Computed values

PBEsol on r2SCAN geometries gives Pt substituting for Cu at the unstable stacking fault for 1/6[112̄] slip on (111) in cubic Cu (Fm3̄m) (remark: not checked against measurements) an E_seg at the site nearest the fault plane, negative for binding of -0.026 eV.

r2SCAN (VASP) gives substitutional Hf on the Si site at the (5,3) triple Shockley stacking fault on the (0001) plane in hexagonal CSi (P6₃mc) (4H polytype, Zhdanov numbers counted towards the Si face, charge 0) (remark: not checked against measurements) a segregation energy at the site closest to the fault plane (relative to the bulk cubic site, negative if bound) of 0.195 eV and a ΔE_seg (most stable site near the fault vs. bulk cubic site, < 0 if bound) of 0.012 eV.

HSE06 on r2SCAN geometries predicts that Sn on In's site at the I2 stacking fault on (0001) in InN (P63mc) (charge +1) (remark: not checked against measurements) has a dopant segregation energy at the site closest to the fault plane, taken from the side of the polar fault with the lower dopant energy, negative values meaning segregation is favored of 0.115 eV and a minimum segregation energy over sites near the planar fault, for the side of the polar fault on which the defect has the lower energy, negative if bound to the fault of -0.008 eV.

r2SCAN gives Sn_Ga at the ESF on the (0001) plane in hexagonal GaN (gallium nitride) (P6₃mc) (charge +1) (remark: not checked against measurements) a dopant segregation energy at the site closest to the fault plane, taken from the side of the polar fault with the lower dopant energy, negative values meaning segregation is favored of 0.113 eV and a minimum segregation energy over sites near the planar fault, for the side of the polar fault on which the defect has the lower energy, negative if bound to the fault of 0.017 eV.